Computed values

[r²SCAN+U] V₃Li₂Si₃O₁₀ [C2/c]: mean Bader basin volume (Li) = 3.4 Å³, mean Bader basin volume (V) = 10.7 Å³, mean Bader basin volume (Si) = 2.8 Å³, mean Bader basin volume (O) = 14.8 Å³
[r2SCAN meta-GGA] Sr3Pd2Sn3 [C2/m]: mean Bader basin volume (Sr) = 20.7 Å³, mean Bader basin volume (Pd) = 25.7 Å³, mean Bader basin volume (Sn) = 37.5 Å³
[r2SCAN meta-GGA] SnPt₂La [P6₃/mmc]: mean Bader basin volume (La) = 20.6 Å³, mean Bader basin volume (Pt) = 23.9 Å³, mean Bader basin volume (Sn) = 20.4 Å³
[r2SCAN meta-GGA] Sn₂Au₄CaSr [R3̄m]: mean Bader basin volume (Sr) = 18.2 Å³, mean Bader basin volume (Ca) = 12.2 Å³, mean Bader basin volume (Au) = 26.9 Å³, mean Bader basin volume (Sn) = 23.4 Å³
[r²SCAN+rVV10] BiXeF9 [P-1]: mean Bader basin volume (Bi) = 11.8 Å³, mean Bader basin volume (Xe) = 18.5 Å³, mean Bader basin volume (F) = 14.9 Å³
[r2SCAN meta-GGA] Ni2ZnIn2 [Immm]: mean Bader basin volume (Ni) = 14.2 Å³, mean Bader basin volume (Zn) = 13.5 Å³, mean Bader basin volume (In) = 18.2 Å³
[r2SCAN meta-GGA] delta-Pu [Fm-3m]: mean Bader basin volume (Pu) = 23.8 Å³
[r²SCAN+rVV10] C₉H₇N₃ [P1̄]: mean Bader basin volume (C) = 10.3 Å³, mean Bader basin volume (H) = 6.0 Å³, mean Bader basin volume (N) = 18.1 Å³
[r2SCAN meta-GGA] CuSc₅ [C2/m]: mean Bader basin volume (Sc) = 19.7 Å³, mean Bader basin volume (Cu) = 29.6 Å³
[r2SCAN meta-GGA] Na₂HgS₂O₈ [C2/c]: mean Bader basin volume (Na) = 8.9 Å³, mean Bader basin volume (Hg) = 17.5 Å³, mean Bader basin volume (S) = 3.5 Å³, mean Bader basin volume (O) = 15.5 Å³
[r2SCAN meta-GGA] RhWNb₆ [Pm3̄]: mean Bader basin volume (Nb) = 15.8 Å³, mean Bader basin volume (W) = 22.3 Å³, mean Bader basin volume (Rh) = 21.8 Å³
[r2SCAN meta-GGA] Y₈As₄PSe₃ [R3̄m]: mean Bader basin volume (Y) = 15.7 Å³, mean Bader basin volume (As) = 33.1 Å³, mean Bader basin volume (P) = 32.4 Å³, mean Bader basin volume (Se) = 32.2 Å³
[r2SCAN meta-GGA] In₂ZnSc [Ama2]: mean Bader basin volume (Sc) = 12.8 Å³, mean Bader basin volume (Zn) = 19.8 Å³, mean Bader basin volume (In) = 24.8 Å³
[r²SCAN+rVV10] Np₂MgRb₂S₆ [C2/m]: mean Bader basin volume (Rb) = 28.3 Å³, mean Bader basin volume (Mg) = 6.1 Å³, mean Bader basin volume (Np) = 19.0 Å³, mean Bader basin volume (S) = 33.2 Å³
[r2SCAN meta-GGA] RhAgNa₂F₈ [Cmmm]: mean Bader basin volume (Na) = 8.1 Å³, mean Bader basin volume (Ag) = 17.0 Å³, mean Bader basin volume (Rh) = 10.5 Å³, mean Bader basin volume (F) = 15.6 Å³
[r2SCAN meta-GGA] ZnAu₆Hf [C2/m]: mean Bader basin volume (Hf) = 12.6 Å³, mean Bader basin volume (Au) = 19.0 Å³, mean Bader basin volume (Zn) = 11.9 Å³